Rb2NaFeF6 (Fm-3m) by r2SCAN+U → magnetic moment 0.00 μB per atom